Simulation summary

Q: What does a collision-limit estimate on PBE0-D3(BJ) give for the gas-phase reaction SnMe2(NMe2)2 → SnMe2(NMe2) + NMe2 (remark: not checked against measurements)?
A: The upper limit of log10 k∞ (k∞ in s⁻¹) at 200 °C is -6.1, the upper limit of log10 k∞ (k∞ in s⁻¹) at 300 °C is -1.5 and the upper limit of log10 k∞ (k∞ in s⁻¹) at 400 °C is 1.6.

Q: What does ωB97M-V/SMD//B3LYP-D4 give for transition state 2 for aqueous-phase rupture of the Si–N bond by H₂O with H3PO4 assistance in a Si(CH2SiH3)(OH)2-NHSiH3 cluster representing SiCN (3 further explicit waters, etchant at 1 mol/L, associative path; at this point: H transfer)?
A: The Si-N Wiberg bond order (bond to the leaving group) is 0.37, the IAO net charge q(Si) of the central atom is 1.74 e and the IAO charge on the leaving N is -0.94 e.

Task: estimate the r2SCAN on r2SCAN+rVV10 geometries result for a Si atom (in Cl3Si2; bonded to Si, and to 3 O of the surface) of the adsorbed product of the step O-H* + (O)2Si(SiCl3)Cl* → (O)3Si(SiCl3)* + HCl (earlier: Si2Cl6 binds at O-H and loses Cl as HCl, then the grafted group loses Cl as HCl to another O-H; SiCl3 = trichlorosilyl) on non-crystalline SiO2 carrying 4.1 OH per nm² of surface (coverage 0.69 per nm²) (remark: one small patch, and a learned potential made the glass; the surface is metastable, as it has a lower form; the product may have lower forms).
Answer: ground-state QTAIM charge of Si 2.52 e, q_Bader(Si) with the core hole (hole charge included) 2.12 e and Bader electrons gained by the adsorbate upon core-hole creation (overestimates the charge transfer) 0.57

Q: What does HSE06-D3(BJ)//r2SCAN+rVV10 give for the reaction O-H* + HfI4 → O-HfI3* + HI at a full inhibitor layer of trimethoxy(propyl)silane (bound by Si(nPr)(OMe)3 + H* → SiC5H13O2* + CH4O; 2.5 per nm²) on non-crystalline HfO2 with 6.7 surface OH groups per square nanometer (1.19 nm² cell) (remark: not checked against measurements; one patch of a glass that a learned potential made)?
A: The ΔE, separated reactants → adsorbed products is -1.20 eV.